Computed values

At the r2SCAN+SOC level, MgGeSi₂N₄ (#82) (remark: doubtful: the cell and its end members may not have kept one structure) shows a ΔE_mix vs. I4̄2d MgSiN₂ and I4̄2d GeSiN₂ of 41.70 meV/atom.